Simulation summary

[r2SCAN] CuMn4AlSe8 in F-43m: formation energy = -0.8 eV per atom
[r2SCAN] ScCu2Zn5 in Immm: formation energy = -0.2 eV per atom
[r2SCAN] Ba2PdPtIn4 in Amm2, #38: formation energy = -0.7 eV per atom
[r2SCAN] ScTi5N6 in C2/m, #12: formation energy = -2.0 eV per atom
[r2SCAN] RhPd8Au2 in C2/m: formation energy = 0.0 eV per atom
[r2SCAN+rVV10] Na3PuSb2Te6 in C2/m, #12: formation energy = -0.8 eV per atom
[r2SCAN+rVV10] Hg2SeAt in C2, #5: formation energy = -0.2 eV per atom
[r2SCAN+U] BaAg2NiF6 in P21/c, #14: formation energy = -2.4 eV per atom
[r2SCAN+U+rVV10] NaMnBr3 in Ama2, #40: formation energy = -1.4 eV per atom
[r2SCAN] W4Mo3Cr in P4/mmm, #123: formation energy = 0.1 eV per atom
[r2SCAN+rVV10] YSb2 in C2/m: formation energy = -0.9 eV per atom
[r2SCAN] FeIr in Pnma, #62: formation energy = -0.1 eV per atom
[r2SCAN] Sc2MgInN in P4/mmm, #123: formation energy = -1.1 eV per atom
[r2SCAN] Ca10Pt7Ge3 in P63/mcm, #193: formation energy = -1.0 eV per atom
[r2SCAN] Ir3Cu2 in R-3m, #166: formation energy = 0.1 eV per atom
[r2SCAN] Na2LiBN2 in C2/m, #12: formation energy = -0.7 eV per atom
[r2SCAN] ZrNbSn in I4/mmm: formation energy = -0.5 eV per atom
[r2SCAN+rVV10] Rb2OsCl6 in I4/mmm, #139: formation energy = -1.5 eV per atom
[r2SCAN] ScMg4Hf in P4/mmm, #123: formation energy = 0.0 eV per atom
[r2SCAN] CaYPtSi3 in Imm2, #44: formation energy = -0.9 eV per atom
[r2SCAN] Cr2P3 in C2/m, #12: formation energy = -0.4 eV per atom
[r2SCAN] Sr8CuGa2 in C2/m: formation energy = -0.1 eV per atom
[r2SCAN] PuTc2Ge2C in P4/mmm: formation energy = -0.4 eV per atom
[r2SCAN+rVV10] ThTl4Po4 in C2/m, #12: formation energy = -0.5 eV per atom
[r2SCAN] EuAuIn4 in Cmcm, #63: formation energy = -0.5 eV per atom
[r2SCAN] Sc2V3Si4 in P41212, #92: formation energy = -0.8 eV per atom
[r2SCAN] Ir2Pd3 in R-3m, #166: formation energy = 0.0 eV per atom
[r2SCAN] Ca2ZnRuO6 in C2/m, #12: formation energy = -2.1 eV per atom
[r2SCAN] CaPt4Au8 in I4/mmm, #139: formation energy = -0.2 eV per atom
[r2SCAN] V14FeRu in P4/mmm: formation energy = -0.1 eV per atom
[r2SCAN+rVV10] Tl2Hg3Te4 in C2/c, #15: formation energy = -0.2 eV per atom
[r2SCAN] YRh2B in Cmcm, #63: formation energy = -0.8 eV per atom